First-principles data

With LAK on r²SCAN geometries, we obtain for an O atom (bonded to 2 In and 2 Ga at 1.96 to 2.34 Å) in amorphous InGaZnO4 (defect-free, quenched sample 5) (remark: such values missed their lab check; a learned potential made the glass) a quadrupole coupling C_Q of ¹⁷O of 2.55 MHz.